First-principles data

α-cristobalite SiO2(101) with a single-silanol density of 4.9 nm⁻², band of the Si-O stretch of OH bonded to Si (mixed with the bend of OH bonded to Si; motion of the slab's own bonds; the higher in wavenumber of 2 such; one mode per cell) at the reacting site before the step Zr-O-H* + Hf(NMe2)4 → Zr-O-Hf(NMe2)3* + HNMe2 (earlier: ZrCl4 binds at O-H and loses Cl as HCl, then H2O replaces the grafted group's Cl with OH, releasing HCl (three times)), simulation cell of 1.6 nm²
functional: r2SCAN+rVV10
remark: such values missed their lab check in r2SCAN+rVV10
ω_harm: 1008 cm-1